Computed values

* hydroxylated monoclinic HfO2(-111), with 2.3 terminal OH, 2.3 bridging OH and 2.3 H2O per nm², surface Hf atom (bonded to 7 O, and to O of the adsorbate; 2.3 Å below the adsorbate-free surface's top heavy atom) beside adsorbed atomic O, coverage 0.76 per nm²: PBEsol ΔSCF on r2SCAN+rVV10 geometries (remark: its lab check passed, but had no case like this; less sure for a transition metal in a compound) Hf 4f7/2 chemical shift referenced to the substrate's own Hf 4f7/2 line 0.26 eV
* reaction RuCp2(g) + 3 Al(C2H5)3(g) → RuAl(s) + 2 AlCp(g) + 6 C2H4(g) + 3 C2H6(g) + 3/2 H2(g): RPBE//rev-vdW-DF2 (remark: this method missed its lab check, putting depositions too far uphill) reaction energy without zero-point or thermal corrections 2.36 eV, ΔG_rxn (200 °C, each gas at 1 bar) -3.57 eV, ΔG_rxn (300 °C, each gas at 1 bar) -4.68 eV, ΔG_rxn (400 °C, each gas at 1 bar) -5.76 eV
* a-InGaZnO (In:Ga:Zn = 2:1:1), O atom (bonded to 1 In, 1 Ga and 1 Zn; to 1 In, 1 Ga and 2 Zn without the defect; 2.63 Å from the defect) at an O vacancy (charge +2; the missing O was bonded to 3 In and 1 Zn; nearest metals In at 2.2 Å, In at 2.4 Å, In at 2.4 Å, Zn at 2.9 Å and Ga at 3.5 Å): DFT (r2SCAN) (remark: such values missed their lab check; a learned potential made the glass; includes a lasting rearrangement of the glass) ¹⁷O quadrupole coupling constant (C_Q) 5.21 MHz, electric-field-gradient (EFG) asymmetry η 0.06
* amorphous phase of Zn2SiO4, reaction Si-O + CH3OH → Si-OCH3 + H-O of one molecule with one Si-O bond, transition state (‡), representative 1.65 Å Si–O bond, Si with 4 O, departing O with 1 Si and 2 Zn at 90° and 161° to the bond: r2SCAN+rVV10 (remark: a learned potential made the glass; other bonds change too; the attacked bond doesn't fully break) imaginary normal-mode frequency with the remainder of the glass matrix immobilized 314 cm⁻¹, Si(attacked)–O(leaving) distance 1.70 angstrom, distance between the attacked Si and the O of the molecule 2.28 angstrom, separation of the migrating hydrogen from the molecule-derived oxygen 1.29 angstrom, distance between the leaving O and the transferred H 1.12 angstrom
* hexagonal La2O3 (#164), N(O), overall spin moment 1 μB when the defect charge is +6, 0 μB when it is +5, metastable arrangement when it is +5: DD-r2SCAN (remark: it has rearranged away from the named sites; one charge is never the lowest (negative U); an unsure charge correction; the host also self-traps holes; from an extrapolated curve; such barriers missed their lab check, and real ones can be far lower) classical barrier for hole capture at charge state +5 (configuration-coordinate diagram) 0.10 eV, E_b (Marcus), hole capture, q = +5 0.11 eV
* aqueous cleavage of the Ge-Ge bond of Ge(OGeH3)3-GeH3 (a cluster model of germanium under its native oxide) by F⁻, 3 additional explicit water molecules, 1 M etchant, associative mechanism: PBE0-D3(BJ)/SMD//B3LYP-D4 (remark: this method missed its lab check; no saddle was found, so a constrained structure stands in for it) free energy of the Ge–Ge cleavage transition state TS2 at 25 °C relative to the reactants at infinite separation 140.4 kJ/mol
* Tl-doped 3C-SiC (F-43m, 7.6×10²⁰ cm⁻³, 1.56% of Si sites substituted), non-SOC calculation, ordered array of neutral impurities, host at its undoped r2SCAN lattice constants: DFT (r2SCAN) (remark: not checked against measurements; its carriers are neither clearly free nor bound; the valence band edge is ill-defined) calculated ⟨E⟩ − E_v of the majority-spin impurity band in the bandgap 0.09 eV, calculated lower edge of the spin-up (majority) impurity band in the bandgap relative to E_V -0.05 eV, calculated top of the spin-up (majority) in-gap impurity band, referenced to the valence band top 0.19 eV, fractional occupancy f of the majority-spin impurity band within the gap 99 %, Tl site-projected character of the majority-spin impurity band (IB) within the bandgap 11 %, contribution of the atoms neighboring Tl to the majority-spin in-gap impurity band 27 %
* allyl anion formation by dissociative electron capture on gas-phase Zr(allyl)Cl3, with neutral ZrCl3: CCSD(T)//ωB97X-D3(BJ) (remark: not checked against measurements) thermodynamic threshold energy at 0 K 2.31 eV
* gaseous MoCl(NCMe)2⁺, quintet, rearranged, cation of: bis(acetonitrile)chloromolybdenum: ωB97X-D3(BJ) vibrational zero-point energy 2.596 eV
* SrNbO3/t-KNbO3 (P4mm)/SrNbO3 (001) junction with NbO2-terminated electrodes at zero bias (short circuit), 17 cation planes thick, ending in KO, cubic perovskite SrNbO3 strained to fit the film, started as one domain, polarity named as it started: r2SCAN+rVV10 (remark: not checked against measurements) mean out-of-plane polar cation–anion displacement δ_z in the bulk crystal 0.14 angstrom
* gaseous Pd(PMe3), name: (trimethylphosphine)palladium: G0W0@ωB97X-D3(BJ)//ωB97X-D3(BJ) (remark: not checked against measurements) negative of the energy of occupied level 7 relative to vacuum, counted from the highest, degenerate levels grouped 14.0 eV, negative of the energy of occupied level 8 relative to vacuum, counted from the highest, degenerate levels grouped 14.8 eV, negative of the energy of occupied level 9 relative to vacuum, counted from the highest, degenerate levels grouped 15.2 eV, negative of the energy of occupied level 10 relative to vacuum, counted from the highest, degenerate levels grouped 17.7 eV, negative of the energy of occupied level 11 relative to vacuum, counted from the highest, degenerate levels grouped 22.3 eV, negative of the energy of occupied level 12 relative to vacuum, counted from the highest, degenerate levels grouped 24.1 eV
* gaseous HNsBu2, name: di-sec-butylamine: binary-encounter-Bethe (BEB) theory on G0W0 levels//ωB97X-D3(BJ) (remark: not checked against measurements) incident electron energy at maximum ionization cross section 73 eV
* reaction Ti(N(CH3)2)2Cl2* → Ti(CH3NCH2)(N(CH3)2)Cl2* + H* on Si-terminated C54-TiSi2(111) precovered with 8.8 Cl per nm², slab cell with a surface area of 1.36 nm²: optB88-vdW//rev-vdW-DF2 (remark: the same calculation in rev-vdW-DF2 missed its lab check on clean surfaces' barriers; the barrier may be too high, as the path starts above the reactants' lowest state; the surface itself rearranges; counts from the reactant's rearranged layer; the top may be too high, as its layer is in a higher form than the reactant's; the search may have missed a lower arrangement of the layer; may include a further rebuilding of the surface; it binds differently on the clean surface) E_TS(covered) − E_TS(clean), both relative to the gas phase 1.18 eV
* an adatom of Cr on free-standing monolayer 1T-PtSe2: hybrid DFT (HSE06) maximum stable defect charge q_max 1 e, stable charge state, min. -1 e
* amorphous Ga-Zn-O with Ga:Zn = 2:1, O atom (bonded to 3 Ga; 2.53 Å from the defect) at an O vacancy (charge +2; the missing O was bonded to 2 Ga and 1 Zn; nearest metals Zn at 1.9 Å, Ga at 1.9 Å, Ga at 3.0 Å, Zn at 3.3 Å and Ga at 3.5 Å): DFT (r2SCAN) (remark: such values missed their lab check; a learned potential made the glass) ¹⁷O quadrupole coupling constant (C_Q) 6.42 MHz, electric-field-gradient (EFG) asymmetry η 0.33
* reaction Mo(Cp)* → Mo(cyclo[CCHCHCHCH])* + H* on Si-terminated Mo5Si3(110): optB88-vdW//rev-vdW-DF2 (remark: this method puts whole depositions too far uphill) reaction energy at infinite separation of the adsorbed species 0.66 eV